First-principles data

PBE+D3 run on InGa2P2As, (100)-oriented slab, ca. 8 Å thick, in the ordered crystal's own setting finished: CBM depth below vacuum = 3.88 eV
MACE-MPA-0 (machine-learned potential) run on Mg3H2Cl4 [I4/mmm, no. 139] finished: polycrystalline shear modulus in the Voigt-Reuss-Hill approximation = 14.93 GPa, VRH-averaged elastic modulus E = 37.27 GPa, elastic stiffness coefficient c11 = 47.81 GPa, elastic stiffness coefficient c12 = 19.87 GPa, elastic stiffness coefficient c13 = 2.90 GPa, elastic stiffness coefficient c33 = 75.76 GPa
PBE+D4 run on CuTe2Cl [P21/c, no. 14], 2D slab, 1L finished: CBM depth below vacuum = 4.14 eV
PBE run on BiSbSeTe2, point defect V_Se× (next to 1 Bi and 2 Sb) in a sheet, 20-atom supercell finished: distance between the outermost atomic planes = 7.341 Å, average outward breathing displacement of the defect's nearest neighbours = 0.004 Å, maximum change in position of a host atom = 0.112 Å